## diffusion of rhenium in bulk rhodium
RPBE results
remark: the same calculation in r2SCAN missed its lab check; not relaxed in its magnetic state
substitutional rhenium–rhodium vacancy pair energy relative to the most stable rhenium state there: 1.65 eV